Ni5Ag3 [Cmmm], keeping the Pd5Ag3 lattice by GGA-PBEsol (remark: doubtful) → DOS near EF (about ±0.2 eV) 1.638 states/eV per atom
IrRe3 [Pm-3m] by MS2 → mean atomic volume 14.3 Å³/atom
BaRh2GeP [I4mm] by GGA-PBEsol → basal-plane ρλ 17.01 10⁻¹⁶ Ω m², out-of-plane (c-axis) ρλ product 24.32 10⁻¹⁶ Ω m², VRH Poisson's ratio 0.259, polycrystalline longitudinal sound velocity 4.518 km s⁻¹, polycrystalline shear wave velocity 2.575 km s⁻¹, Debye temperature derived from elastic moduli 313.3 K
Sr2Cu2MgO2Se2 [I4/mmm] by r2SCAN+rVV10 → enthalpy of formation -1.91 eV per atom